[r²SCAN] Mo₂V₂S₇Te (P3m1, no. 156), neutral tellurium antisite on the sulfur site (Te_S) (site 6 of 7), 36 atoms per supercell, pure elements as reference (remark: doubtful: it includes the strain energy of another functional's geometry): formation energy = 1.11 eV
[HSE06] Ga₃NAs₂ (C222₁, no. 20), gallium-site indium (In_Ga) (next to 2 N), 1 in every 12 substituted: calculated largest spacing between adjacent energy levels near the Fermi level = 0.910 eV, calculated E_gap (HOMO-LUMO) = 0.910 eV
[LAK] AgTlGeF₆ (F4̄3m, no. 216), germanium-site vanadium, 1 in every 4 substituted: net spin magnetic moment per cell = 1 μB, largest single-site spin moment (m_max) = 1.023 μB
[r²SCAN] MoIr2Co (Amm2), neutral Co vacancy, 32-atom cell: density of states N(E) averaged over approximately EF ± 0.4 eV = 0.631 states/eV per atom, spin polarization near the Fermi level = 4.10 %, net spin magnetic moment per cell = 8.753 μB, largest single-site spin moment (m_max) = 1.635 μB
[LDA] (110)-oriented intermetallic TaNbSn surface (I4mm, no. 107), film thickness 12.4 Å: vacuum work function = 4.69 eV
[r²SCAN] Cs₂Rb₂Na₈As₃P (Fmm2, no. 42): ΔH_mix relative to CsRbNa₄As₂ (Pmm2) and CsRbNa₄P₂ (Pmm2) = 0.366 meV atom⁻¹
[PBEsol] K₂MgH₄ (potassium magnesium hydride) (I4/mmm, no. 139), (100) surface, film thickness 10.0 Å: surface energy = 0.39 J/m²
[r²SCAN] ScFeCo2Sb2 (Pmn21), (010) surface, 8.2 Å film: density of states N(E) averaged over approximately EF ± 0.2 eV = 0.554 states/eV per atom, spin polarization near the Fermi level = 4.76 %, largest single-site spin moment (m_max) = 3.090 μB